First-principles data

formula & symmetry & case & method & remark & result \\
\hline
ordered In$_{0.75}$Ga$_{0.25}$P$_{0.25}$Sb$_{0.75}$ & R3m & at 0.5 gigapascals & GGA-PBEsol & - & lowest optical phonon at the zone centre (negative if imaginary) 27.28 cm⁻¹ \\
Sc2SbSe & R-3m & - & PET-OMat-S (machine-learned potential) & - & formation energy -1.3 eV per atom \\
ordered Sr$_{0.75}$Ca$_{0.25}$RuP & I4mm & - & optB88-vdW & - & volume 24 Å³ per atom \\
ZnSiN$_{2}$ & I-42d & - & r²SCAN & - & density 4.931 g/cm³; mean distance to the nearest neighbour 1.819 Å; lattice constant a 4.441 Å; lattice constant c 8.299 Å; mean distance from the N site to its 4 nearest neighbours 1.893 Å \\
Cu$_{2}$HgBrCl$_{2}$I & P1 & +0.8% biaxial strain parallel to (001) & GGA-PBEsol & - & volume 27 Å³ per atom \\
MgAl$_{2}$GeN$_{4}$ & I-42m & - & GGA-PBEsol & doubtful & hole mass (harmonic mean over directions) 0.704 m_e \\
Ga$_{5}$AlSb$_{5}$As & P3m1 & - & GGA-PBEsol & - & bulk modulus 54 GPa \\
LiNaNb2S6 & Pmm2 & - & HSE & - & calculated smallest direct gap 1.032 eV \\